First-principles data

As measured, the interface of SrTiO3 with BaTiO3 has a valence band offset of 0 eV (in size). r²SCAN+rVV10 with HSE06 band edges predicts that Pm$\bar{3}$m SrTiO$_{3}$ (100)/Amm2 BaTiO$_{3}$ (100) has a valence offset (film less substrate) of 0.0893 eV and a conduction offset (film less substrate) of -0.0905 eV.